DFT results

Task: estimate the AM05 result for Ca2HfZrSb4 (P2/m).
Answer: electronic density of states near the Fermi level (within about 0.2 eV) 0.231 states/eV per atom